First-principles data

## Si-site C near the boundary between SiO2 and polar-face 4H-SiC, 1.4 Å beneath the SiO2-covered (000-1) C face of 4H-SiC, interface 2, site coordinated to 4 C
TASK results
remark: one site in one model; one charge is only metastable; includes a wider rearrangement of the stack; the same calculation in HSE06 missed its lab check
transition level above valence band of 4H-SiC (0/-2): 3.14 eV
transition level above valence band of 4H-SiC (-1/-2): 3.08 eV